Computed values

Task: estimate the transition-state theory on rev-vdW-DF2//r2SCAN+rVV10 result for the reaction O-H* + Si2Cl6 → O-Si(SiCl3)Cl2* + HCl (first ligand exchange; SiCl3 = trichlorosilyl) on TiN(111) surface with every next-layer N site taken by O and H bound to one O in three (0.93 nm² simulation cell) (remark: r2SCAN+rVV10 missed its lab check on barriers).
Answer: log10 of the gas-surface reaction rate in s⁻¹ per free site at a reactant gas pressure of 1 Torr and 100 °C -6.1, log10 of the gas-surface reaction rate in s⁻¹ per free site at a reactant gas pressure of 1 Torr and 200 °C -5.0, log10 of the gas-surface reaction rate in s⁻¹ per free site at a reactant gas pressure of 1 Torr and 300 °C -4.2, log10 of the gas-surface reaction rate in s⁻¹ per free site at a reactant gas pressure of 1 Torr and 400 °C -3.6, log10 of the rate constant in s⁻¹ from the adsorbed state at 100 °C -1.0 and log10 of the rate constant in s⁻¹ from the adsorbed state at 200 °C 1.6

Task: estimate the transition-state theory on RPBE//r2SCAN+rVV10 result for the reaction AsH3(g) → AsH2* + H* (dissociative adsorption; AsH2 goes to the Ga atom and H to the As atom) at two bonded surface atoms (bare Ga and bare As) on clean GaAs(110), strained by −3.0% in its plane (1.27 nm² cell) (remark: r2SCAN+rVV10 missed its lab check on barriers).
Answer: log10 of the gas-surface reaction rate in s⁻¹ per free site at a reactant gas pressure of 1 Torr and 400 °C -5.7, log10 of the gas-surface reaction rate in s⁻¹ per free site at a reactant gas pressure of 1 Torr and 550 °C -4.1 and log10 of the gas-surface reaction rate in s⁻¹ per free site at a reactant gas pressure of 1 Torr and 700 °C -3.0

Q: What does transition-state theory on rev-vdW-DF2//r2SCAN+rVV10 give for the reaction SiHCl3(g) → SiCl3* + H* (dissociative adsorption; SiCl3 goes to the Ge rest atom and H to the Ge adatom) at an adatom and the nearest rest atom (bare Ge and bare Ge) on clean Ge(111) 2×2 surface with Ge adatoms (1.66 nm² simulation cell) (remark: r2SCAN+rVV10 missed its lab check on barriers)?
A: The log10 of the gas-surface reaction rate in s⁻¹ per free site at a reactant gas pressure of 1 Torr and 300 °C is -1.4, the log10 of the gas-surface reaction rate in s⁻¹ per free site at a reactant gas pressure of 1 Torr and 400 °C is -1.0, the log10 of the gas-surface reaction rate in s⁻¹ per free site at a reactant gas pressure of 1 Torr and 500 °C is -0.7, the log10 of the rate constant in s⁻¹ from the adsorbed state at 300 °C is 6.6, the log10 of the rate constant in s⁻¹ from the adsorbed state at 400 °C is 7.3 and the log10 of the rate constant in s⁻¹ from the adsorbed state at 500 °C is 7.9.

Task: estimate the transition-state theory on r2SCAN+rVV10 result for the reaction O-H* + WF6 → O-WF5* + HF (first ligand exchange) on hydroxylated rutile SnO2(110) with 4.7 terminal OH and 4.7 μ-OH per nm² (1.29 nm² simulation cell) (remark: this method missed its lab check on barriers; sensitive to the slab's thickness; the products lie above the transition state).
Answer: log10 of the gas-surface reaction rate in s⁻¹ per free site at a reactant gas pressure of 1 Torr and 300 °C 4.3, log10 of the gas-surface reaction rate in s⁻¹ per free site at a reactant gas pressure of 1 Torr and 400 °C 3.8, log10 k_int (k_int in s⁻¹, from an intermediate) at 100 °C 2.6, log10 k_int (k_int in s⁻¹, from an intermediate) at 200 °C 4.9, log10 k_int (k_int in s⁻¹, from an intermediate) at 300 °C 6.4 and log10 k_int (k_int in s⁻¹, from an intermediate) at 400 °C 7.5

Q: What does transition-state theory on RPBE//r2SCAN+rVV10 give for the etch step (*Ge)2(*GeH)SiH + HCl(g) → (*Ge)(*GeH)SiHCl + *GeH (HCl breaking the Si-Ge back bond) on Si0.5Ge0.5(100)-(2×1), with one H on each dimer atom (at the Si that starts bonded to H at 1.49, Ge at 2.38, Ge at 2.39 and Ge at 2.45 Å, whose 2.38 Å bond breaks, 1.22 nm² cell) (remark: r2SCAN+rVV10 missed its lab check on barriers; a lower path may exist; one random arrangement of the alloy)?
A: The log₁₀[r(1 Torr, 25 °C)/s⁻¹] for reaction from the gas phase (r per free site) is -25.7, the log₁₀[r(1 Torr, 250 °C)/s⁻¹] for reaction from the gas phase (r per free site) is -13.2 and the log₁₀[r(1 Torr, 600 °C)/s⁻¹] for reaction from the gas phase (r per free site) is -6.5.

Q: What does transition-state theory on rev-vdW-DF2//r2SCAN+rVV10 give for the reaction SiH4(g) → SiH3* + H* (dissociative adsorption; SiH3 goes to the Sb atom and H to the In atom) at two bonded surface atoms (bare In and bare Sb) on clean InSb(110) (1.80 nm² cell) (remark: r2SCAN+rVV10 missed its lab check on barriers)?
A: The log10 of the gas-surface reaction rate in s⁻¹ per free site at a reactant gas pressure of 1 Torr and 300 °C is -6.6, the log10 of the gas-surface reaction rate in s⁻¹ per free site at a reactant gas pressure of 1 Torr and 400 °C is -5.2, the log10 of the gas-surface reaction rate in s⁻¹ per free site at a reactant gas pressure of 1 Torr and 500 °C is -4.1, the log10 of the rate constant in s⁻¹ from the adsorbed state at 300 °C is 0.6, the log10 of the rate constant in s⁻¹ from the adsorbed state at 400 °C is 2.2 and the log10 of the rate constant in s⁻¹ from the adsorbed state at 500 °C is 3.4.

Q: What does transition-state theory on rev-vdW-DF2//r2SCAN+rVV10 give for the reaction H2(g) + C2H5* → H* + C2H6(g) (exchange with a surface group; the molecule's H atom bonds to the surface group's C atom, and the rest of the molecule stays on the surface) at a surface In atom on InN (10-10) surface, otherwise clean (H* on an N next to the site, 1.61 nm² cell) (remark: not checked against measurements)?
A: The log10 of the gas-surface reaction rate in s⁻¹ per free site at a reactant gas pressure of 1 Torr and 400 °C is -3.8, the log10 of the gas-surface reaction rate in s⁻¹ per free site at a reactant gas pressure of 1 Torr and 550 °C is -2.4 and the log10 of the gas-surface reaction rate in s⁻¹ per free site at a reactant gas pressure of 1 Torr and 700 °C is -1.4.

Q: What does transition-state theory on rev-vdW-DF2//r2SCAN+rVV10 give for the reaction Al-O-H* + GaMe3 → Al-O-GaMe2* + CH4 (next cycle's ligand exchange; following O-H* + AlMe3 → O-AlMe2* + CH4 and then O-AlMe2* + H2O → O-AlMe(OH)* + CH4 and then O-AlMe(OH)* + H2O → O-Al(OH)2* + CH4; the grafted Al is bonded to one O and one OH of the surface) on SiO2(101) (α-cristobalite, 4.9 single silanols/nm²) (computational cell spanning 1.63 nm^2) (remark: r2SCAN+rVV10 missed its lab check on barriers; the reference surface relaxed to a lower form; the starting fragment isn't quite the equation's)?
A: The log10 of the pseudo-first-order rate constant (s⁻¹) for reaction of a free site with the gas at 1 Torr and 400 °C is 4.2, the log10 of the rate constant (s⁻¹) for reaction from the adsorbed state at 100 °C is 9.0, the log10 of the rate constant (s⁻¹) for reaction from the adsorbed state at 200 °C is 10.0, the log10 of the rate constant (s⁻¹) for reaction from the adsorbed state at 300 °C is 10.7 and the log10 of the rate constant (s⁻¹) for reaction from the adsorbed state at 400 °C is 11.1.

Task: estimate the transition-state theory on rev-vdW-DF2//r2SCAN+rVV10 result for the etch step SOCl2(g) → Cl (on 1 Mg) + SOCl (on 2 Mg and 1 O), with the surface's Mg-O parted (SOCl2 breaking its S-Cl bond) on clean MgO(100) (lateral cell size: 1.41 nm²) (remark: not checked against measurements; a lower path may exist).
Answer: log₁₀[r(1 Torr, 25 °C)/s⁻¹] for reaction from the gas phase (r per free site) -1.2, log₁₀[r(1 Torr, 250 °C)/s⁻¹] for reaction from the gas phase (r per free site) -0.5, log₁₀[r(1 Torr, 600 °C)/s⁻¹] for reaction from the gas phase (r per free site) 0.0, log10 of the rate constant in s⁻¹ for reaction from the adsorbed state at 25 °C 0.4, log10 of the rate constant in s⁻¹ for reaction from the adsorbed state at 250 °C 5.5 and log10 of the rate constant in s⁻¹ for reaction from the adsorbed state at 600 °C 8.2

Task: estimate the transition-state theory on RPBE//r2SCAN+rVV10 result for the reaction H2O → OH* + H* (dissociative adsorption) on m-WO3(001) (clean) (1.08 nm² simulation cell) (remark: r2SCAN+rVV10 missed its lab check on barriers).
Answer: log10 of the gas-surface reaction rate in s⁻¹ per free site at a reactant gas pressure of 1 Torr and 200 °C -8.1, log10 of the gas-surface reaction rate in s⁻¹ per free site at a reactant gas pressure of 1 Torr and 300 °C -6.4, log10 of the gas-surface reaction rate in s⁻¹ per free site at a reactant gas pressure of 1 Torr and 400 °C -5.2, log10 of the rate constant in s⁻¹ from the adsorbed state at 100 °C -3.4, log10 of the rate constant in s⁻¹ from the adsorbed state at 200 °C -0.1 and log10 of the rate constant in s⁻¹ from the adsorbed state at 300 °C 2.1

Q: What does transition-state theory on r2SCAN+rVV10 give for the etch step CHF3(g) → CHF2 (on 1 S) + F (on 1 Zn) (CHF3 breaking its C-F bond) on clean zincblende ZnS(110) (in-plane supercell area: 1.22 nm2) (remark: not checked against measurements)?
A: The log10 of the rate of passing over the activation barrier in s⁻¹ per available site, gas reactant at 1 Torr, 25 °C is -19.8, the log10 of the rate of passing over the activation barrier in s⁻¹ per available site, gas reactant at 1 Torr, 250 °C is -10.5, the log10 of the rate of passing over the activation barrier in s⁻¹ per available site, gas reactant at 1 Torr, 600 °C is -5.4, the log10 of the rate constant (s⁻¹) from the adsorbed state at 25 °C is -14.8, the log10 of the rate constant (s⁻¹) from the adsorbed state at 250 °C is -3.4 and the log10 of the rate constant (s⁻¹) from the adsorbed state at 600 °C is 2.7.

Q: What does transition-state theory on RPBE//r2SCAN+rVV10 give for the etch step (*Si)3SiI + HI(g) → (*Si)2SiI2 + *SiH (HI breaking the Si-Si back bond) on Si(111), with one H on each top Si atom (1.15 nm² cell) (remark: r2SCAN+rVV10 missed its lab check on barriers)?
A: The log₁₀[r(1 Torr, 25 °C)/s⁻¹] for reaction from the gas phase (r per free site) is -38.3, the log₁₀[r(1 Torr, 250 °C)/s⁻¹] for reaction from the gas phase (r per free site) is -20.6 and the log₁₀[r(1 Torr, 600 °C)/s⁻¹] for reaction from the gas phase (r per free site) is -11.1.

Task: estimate the transition-state theory on r2SCAN+rVV10 result for the reaction N-ZrCl2(NH2)* + NH3 → N-ZrCl(NH2)2* + HCl (co-reactant's ligand exchange; following N-H* + ZrCl4 → N-ZrCl3* + HCl and then N-ZrCl3* + NH3 → N-ZrCl2(NH2)* + HCl; the grafted Zr is bonded to one N and three NH2 of the surface) on β-Si3N4(0001) terminated with 6.0 NH2 and 6.0 NH groups per nm² (computational cell spanning 1.50 nm^2) (remark: this method missed its lab check on barriers; the products lie above the transition state).
Answer: log10 of the pseudo-first-order rate constant (s⁻¹) for reaction of a free site with the gas at 1 Torr and 100 °C -4.0, log10 of the pseudo-first-order rate constant (s⁻¹) for reaction of a free site with the gas at 1 Torr and 200 °C -2.8, log10 of the pseudo-first-order rate constant (s⁻¹) for reaction of a free site with the gas at 1 Torr and 300 °C -2.0, log10 of the pseudo-first-order rate constant (s⁻¹) for reaction of a free site with the gas at 1 Torr and 400 °C -1.5, log10 of the rate constant (s⁻¹) for reaction from the adsorbed state at 100 °C -0.8 and log10 of the rate constant (s⁻¹) for reaction from the adsorbed state at 200 °C 1.7

Q: What does transition-state theory on r2SCAN+rVV10 give for the reaction O-H* + SiMeCl3 → O-SiMeCl2* + HCl (first ligand exchange) on hydroxylated α-Al2O3(0001), with 15.3 bridging OH per nm² (computational cell spanning 1.37 nm^2) (remark: this method missed its lab check on barriers)?
A: The log10 of the pseudo-first-order rate constant (s⁻¹) for reaction of a free site with the gas at 1 Torr and 100 °C is -7.3, the log10 of the pseudo-first-order rate constant (s⁻¹) for reaction of a free site with the gas at 1 Torr and 200 °C is -5.6, the log10 of the pseudo-first-order rate constant (s⁻¹) for reaction of a free site with the gas at 1 Torr and 300 °C is -4.5, the log10 of the pseudo-first-order rate constant (s⁻¹) for reaction of a free site with the gas at 1 Torr and 400 °C is -3.7, the log10 of the rate constant (s⁻¹) for reaction from the adsorbed state at 100 °C is -1.9 and the log10 of the rate constant (s⁻¹) for reaction from the adsorbed state at 200 °C is 1.1.

Q: What does transition-state theory on rev-vdW-DF2//r2SCAN+rVV10 give for the etch step (*N)(*O)2Si(NH2) + HF(g) → (*O)2SiF(NH2) + *NH (HF breaking the Si-N back bond) on amorphous Si2N2O with 1.7 NH2, 3.4 OH and 3.4 NH per nm² (at the Si that starts bonded to O at 1.63, O at 1.64, N at 1.71 and N at 1.72 Å, whose 1.72 Å bond breaks, 1.18 nm² cell) (remark: r2SCAN+rVV10 missed its lab check on barriers; a lower path may exist; its edge-sharing tetrahedra may be unusually reactive; one patch of a glass that a learned potential made; one site of one small amorphous model; the surface is metastable, as it has a lower form)?
A: The log₁₀[r(1 Torr, 250 °C)/s⁻¹] for reaction from the gas phase (r per free site) is -1.5, the log₁₀[r(1 Torr, 600 °C)/s⁻¹] for reaction from the gas phase (r per free site) is 0.1, the log10 of the rate constant in s⁻¹ for reaction from the adsorbed state at 25 °C is -8.7, the log10 of the rate constant in s⁻¹ for reaction from the adsorbed state at 250 °C is 0.6 and the log10 of the rate constant in s⁻¹ for reaction from the adsorbed state at 600 °C is 5.6.

Task: estimate the transition-state theory on r2SCAN+rVV10 result for the ligand transfer Cl* + Hhfac → hfac* + HCl, which hands hfac to a top La atom (originally bonded to 8 Cl) on LaCl3(10-10) (1.96 nm² cell) (remark: this method missed its lab check on barriers; the products lie above the transition state).
Answer: log10 of the rate of passing over the activation barrier in s⁻¹ per available site, gas reactant at 1 Torr, 150 °C 4.3, log10 of the rate of passing over the activation barrier in s⁻¹ per available site, gas reactant at 1 Torr, 250 °C 3.5, log10 of the rate of passing over the activation barrier in s⁻¹ per available site, gas reactant at 1 Torr, 350 °C 3.0, log10 of the rate constant (s⁻¹) from the adsorbed state at 150 °C 6.6, log10 of the rate constant (s⁻¹) from the adsorbed state at 250 °C 7.8 and log10 of the rate constant (s⁻¹) from the adsorbed state at 350 °C 8.7

Task: estimate the transition-state theory on rev-vdW-DF2//r2SCAN+rVV10 result for the reaction SiH3Cl(g) → SiH2Cl* + H* (dissociative adsorption; SiH2Cl goes to the Ge atom and H to the Sn atom) at the two atoms of one dimer (bare Ge and bare Sn) on otherwise H-passivated Ge(001)-2×1 surface (2.56 nm² simulation cell) (remark: r2SCAN+rVV10 missed its lab check on barriers).
Answer: log10 of the gas-surface reaction rate in s⁻¹ per free site at a reactant gas pressure of 1 Torr and 300 °C -3.5, log10 of the gas-surface reaction rate in s⁻¹ per free site at a reactant gas pressure of 1 Torr and 400 °C -2.7, log10 of the gas-surface reaction rate in s⁻¹ per free site at a reactant gas pressure of 1 Torr and 500 °C -2.1, log10 of the rate constant in s⁻¹ from the adsorbed state at 300 °C 3.5, log10 of the rate constant in s⁻¹ from the adsorbed state at 400 °C 4.7 and log10 of the rate constant in s⁻¹ from the adsorbed state at 500 °C 5.6

Q: What does transition-state theory on rev-vdW-DF2//r2SCAN+rVV10 give for the etch step CH3Cl(g) → CH3 (on 1 Al and 2 Ru) + Cl (on 2 Ru) (CH3Cl breaking its C-Cl bond) on pristine RuAl(110) surface (in-plane supercell area: 1.00 nm2) (remark: not checked against measurements; its electronic state is in doubt; r2SCAN+rVV10's magnetism here may be an artefact)?
A: The log10 of the rate of passing over the activation barrier in s⁻¹ per available site, gas reactant at 1 Torr, 250 °C is 3.2, the log10 of the rate of passing over the activation barrier in s⁻¹ per available site, gas reactant at 1 Torr, 600 °C is 3.6, the log10 of the rate constant (s⁻¹) from the adsorbed state at 25 °C is 2.8, the log10 of the rate constant (s⁻¹) from the adsorbed state at 250 °C is 7.5 and the log10 of the rate constant (s⁻¹) from the adsorbed state at 600 °C is 10.2.

Q: What does transition-state theory on HSE06-D3(BJ)//r2SCAN+rVV10 give for the ligand transfer F* + SiCl4 → Cl* + SiFCl3, which hands Cl to a top Al atom (originally bonded to 5 F; already with 1 Cl in place of as many F) on fivefold-coordinated site on the α-AlF3 (01-12) surface (in-plane supercell area: 1.92 nm2) (remark: r2SCAN+rVV10 missed its lab check on barriers; other bonds change too; the barrier may be largely the molecule's release from another site)?
A: The log10 of the rate of passing over the activation barrier in s⁻¹ per available site, gas reactant at 1 Torr, 150 °C is -0.7, the log10 of the rate of passing over the activation barrier in s⁻¹ per available site, gas reactant at 1 Torr, 250 °C is -0.5, the log10 of the rate of passing over the activation barrier in s⁻¹ per available site, gas reactant at 1 Torr, 350 °C is -0.4, the log10 of the rate constant (s⁻¹) from the adsorbed state at 150 °C is 3.8, the log10 of the rate constant (s⁻¹) from the adsorbed state at 250 °C is 5.3 and the log10 of the rate constant (s⁻¹) from the adsorbed state at 350 °C is 6.3.

Q: What does transition-state theory on rev-vdW-DF2//r2SCAN+rVV10 give for the reaction O-AlEt2* + H2O → O-AlEt(OH)* + C2H6 (co-reactant's ligand exchange; following O-H* + AlEt3 → O-AlEt2* + C2H6; the grafted Al is bonded to two O of the surface) on hydroxylated monoclinic ZrO2(-111), with 4.5 bridging OH per nm² (1.33 nm² cell) (remark: r2SCAN+rVV10 missed its lab check on barriers; a higher saddle may lie on the way; a lower path may exist; the barrier may be largely the molecule's release from another site)?
A: The log10 of the pseudo-first-order rate constant (s⁻¹) for reaction of a free site with the gas at 1 Torr and 400 °C is -0.5, the log10 of the rate constant (s⁻¹) for reaction from the adsorbed state at 100 °C is -8.4, the log10 of the rate constant (s⁻¹) for reaction from the adsorbed state at 200 °C is -4.0, the log10 of the rate constant (s⁻¹) for reaction from the adsorbed state at 300 °C is -1.1 and the log10 of the rate constant (s⁻¹) for reaction from the adsorbed state at 400 °C is 0.9.

Task: estimate the transition-state theory on RPBE//r2SCAN+rVV10 result for the reaction O-GaCl2* + H2O → O-GaCl(OH)* + HCl (co-reactant's ligand exchange; following O-H* + GaCl3 → O-GaCl2* + HCl; the grafted Ga is bonded to one O and two OH of the surface) on hydroxylated β-Ga2O3(010), with 5.8 terminal OH and 5.8 bridging OH per nm² (1.37 nm² cell) (remark: r2SCAN+rVV10 missed its lab check on barriers; the barrier may be largely the molecule's release from another site; the saddle may be that of another motion).
Answer: log10 of the gas-surface reaction rate in s⁻¹ per free site at a reactant gas pressure of 1 Torr and 100 °C -10.6, log10 of the gas-surface reaction rate in s⁻¹ per free site at a reactant gas pressure of 1 Torr and 200 °C -8.1, log10 of the gas-surface reaction rate in s⁻¹ per free site at a reactant gas pressure of 1 Torr and 300 °C -6.5 and log10 of the gas-surface reaction rate in s⁻¹ per free site at a reactant gas pressure of 1 Torr and 400 °C -5.3

Task: estimate the transition-state theory on rev-vdW-DF2//r2SCAN+rVV10 result for the etch step (*Si)2CH2 + H(g) → (*Si)CH3 + *Si• (H• breaking the C-Si back bond, from the C side; once the site has reacted with 1 H2) on 4H-SiC(000-1) with a single hydrogen atom chemisorbed on each first-layer C atom (lateral cell size: 0.98 nm²) (remark: r2SCAN+rVV10 missed its lab check on barriers; a lower path may exist; for an etchant aimed at that atom, though a free one may go elsewhere; on the hexagonally stacked one of this polytype's two terraces; semilocal DFT tends to lower or remove radicals' barriers).
Answer: log₁₀[r(1 Torr, 25 °C)/s⁻¹] for reaction from the gas phase (r per free site) 2.6, log₁₀[r(1 Torr, 250 °C)/s⁻¹] for reaction from the gas phase (r per free site) 3.7 and log₁₀[r(1 Torr, 600 °C)/s⁻¹] for reaction from the gas phase (r per free site) 4.3

Q: What does transition-state theory on RPBE//r2SCAN+rVV10 give for the reaction O-ZrCl3* + H2O → O-ZrCl2(OH)* + HCl (co-reactant's ligand exchange; following O-H* + ZrCl4 → O-ZrCl3* + HCl; the grafted Zr is bonded to two O and one OH of the surface) on hydroxylated monoclinic HfO2(-111), with 2.3 terminal OH and 2.3 bridging OH per nm² (1.31 nm² cell) (remark: r2SCAN+rVV10 missed its lab check on barriers; a higher saddle may lie on the way; the barrier may be largely the molecule's release from another site)?
A: The log10 of the pseudo-first-order rate constant (s⁻¹) for reaction of a free site with the gas at 1 Torr and 300 °C is -0.9, the log10 of the pseudo-first-order rate constant (s⁻¹) for reaction of a free site with the gas at 1 Torr and 400 °C is -0.3, the log10 of the rate constant (s⁻¹) for reaction from the adsorbed state at 100 °C is -1.0, the log10 of the rate constant (s⁻¹) for reaction from the adsorbed state at 200 °C is 2.2, the log10 of the rate constant (s⁻¹) for reaction from the adsorbed state at 300 °C is 4.2 and the log10 of the rate constant (s⁻¹) for reaction from the adsorbed state at 400 °C is 5.7.

Q: What does transition-state theory on RPBE//r2SCAN+rVV10 give for the reaction N-Ta(NtBu)(NEt2)2* + NH2 → N-Ta(NtBu)(NEt2)(NEtCHMe)* + NH3 (hydrogen abstraction by a radical; following N-H* + Ta(NtBu)(NEt2)3 → N-Ta(NtBu)(NEt2)2* + HNEt2; the grafted Ta is bonded to one N of the surface) on θ-TaN(0001), with a full layer of NH in the places of the next N (0.89 nm² cell) (remark: not checked against measurements; a structure isn't fully relaxed; its electronic state is in doubt)?
A: The log10 of the gas-surface reaction rate in s⁻¹ per free site at a reactant gas pressure of 1 Torr and 400 °C is 3.5.